Computed values

[optB88-vdW on rev-vdW-DF2 geometries] uncoated wurtzite-phase ZnO (10-10), ordered monolayer of the sulfonic acid C6H6O3S (R-SO3H → RSO3* + H*, R = phenyl, H* on a surface anion), 2.39 molecules per nm², 2 per cell (remark: this kind of calculation missed its lab check; such changes were mostly too negative): vacuum level shift ΔE_vac on coating, excluding band bending = -0.68 eV
[BEEF-vdW on rev-vdW-DF2 geometries] uncoated ZrN(100) substrate, ordered monolayer of the thiol C4H10S (R-SH → RS* + ½ H2, R = butyl), 3.18 molecules per nm², 1 per cell (remark: this kind of calculation missed its lab check; such changes were mostly too negative): Φ_coated − Φ_uncoated = 0.82 eV